First-principles data

SiC (silicon carbide) (No. 186), 3SSF (5,3) on (0001), 4H, Zhdanov sequence towards the Si face, periodic images of the fault 60 Å apart | r²SCAN (remark: not checked against measurements) | calculated band gap reduction 0.562 eV | valence band edge shift with respect to the perfect crystal 0.039 eV | conduction-band-edge shift with respect to the defect-free crystal, ΔE_CBM -0.523 eV
GaN (gallium(III) nitride) (No. 216), (111) extrinsic stacking fault, image separation of 49 Å | HSE06 on r²SCAN geometries (remark: a shift away from the gap comes only from the repetition; may be wrong, to judge by measurements) | calculated band gap reduction 0.020 eV | valence band edge shift with respect to the perfect crystal 0.032 eV | conduction-band-edge shift with respect to the defect-free crystal, ΔE_CBM 0.012 eV